Simulation summary

We ran PET-OMat-S (machine-learned potential) on CaAuCd₃ [I4mm, No. 107] (remark: without LO-TO splitting) and found that its highest phonon wavenumber at q = 0 (without LO–TO splitting) is 144 1/cm.

When SrInGaO₄ [Imma, No. 74] is calculated with N12 (remark: doubtful), the orientationally averaged effective hole mass (harmonic average) is 2.567 m0.